Simulation summary

r2SCAN meta-GGA gives an In atom (bonded to 5 O; 3.69 Å from the defect) at interstitial H (charge +1; as a hydroxyl; nearest metals Zn at 2.3 Å, In at 2.5 Å, Zn at 2.8 Å, In at 2.9 Å and Zn at 3.1 Å) in non-crystalline InGaZnO$_4$ formed by cooling at 270 kelvin per picosecond (remark: such values missed their lab check, which had only other elements; a learned potential made the glass) a C_Q(¹¹⁵In) of 190 MHz and an EFG tensor asymmetry of 0.85.